compound & space group & method & calculated band gap [eV] \\
\hline
Cr3O4 & I41/amd & HSE06 hybrid DFT & 2.8 \\
orthorhombic F1 Nb1 O7 Ta2 & Cmmm & HSE06 hybrid DFT & 3.2 \\
tetragonal Ba5 Pd1 Se4 & I4/mmm & HSE06 hybrid DFT & 0.7 \\
triclinic Ba2 Ca1 O14 Si4 V2 & P1 & HSE06 hybrid DFT & 3.4 \\